{"formula": "pristine surface of amorphous InGaZnO4", "case": "surface Zn atom (bonded to 3 O, and to N of the adsorbate; 1.6 Å below the adsorbate-free surface's top heavy atom) beside reacted SiH(NMe2)3 (split into C6H18N3Si (on O and Zn) and H (on Ga)), surface coverage 0.86 nm⁻²", "xc": "HSE06 ΔSCF on r2SCAN+rVV10 geometries", "remark": "its lab check passed, but had no case like this; one small patch, and a learned potential made the glass; other products may be lower", "Zn 2p3/2 chemical shift referenced to the substrate's own Zn 2p3/2 line [eV]": 0.09}
{"formula": "Ga-doped polar orthorhombic Hf0.5Zr0.5O2 (Pca2₁) with Ga on 6.25% of cation sites and charge-compensating vacancies on 1.56% of O sites", "case": "biaxially strained (-2%) (001) film, one Hf15Zr15Ga2O63 special quasi-random supercell, monodomain state, direction 1 the long axis and direction 3 the polar axis, with P measured from fluorite", "xc": "GGA-PBEsol", "remark": "not checked against measurements", "stiffness matrix element C44 [GPa]": 72, "stiffness matrix element C55 [GPa]": 76, "stiffness matrix element C66 [GPa]": 120}